{"compound": "Sn2(BF4)F3", "space_group": "Ccc2", "method": "r2SCAN+rVV10", "net moment [μB per atom]": 0.00}
{"compound": "LaBiFe2O6", "space_group": "R-3", "method": "r2SCAN+rVV10", "net moment [μB per atom]": 0.00}
{"compound": "CuCoF6", "space_group": "Imma", "method": "r2SCAN+U", "net moment [μB per atom]": 0.00}
{"compound": "GdPt8Sn", "space_group": "P4/m", "method": "PBE", "net moment [μB per atom]": 0.00}
{"compound": "SmFe2Co3", "space_group": "P6/mmm", "method": "r2SCAN", "remark": "4f moments left out", "net moment [μB per atom]": 1.60}
{"compound": "YbCuAs", "space_group": "P63/mmc", "method": "r2SCAN", "net moment [μB per atom]": 0.00}
{"compound": "Li10Cu2O7", "space_group": "I-4m2", "method": "r2SCAN", "net moment [μB per atom]": 0.00}
{"compound": "TlTiCl3", "space_group": "C2/m", "method": "r2SCAN+U+rVV10", "net moment [μB per atom]": 0.00}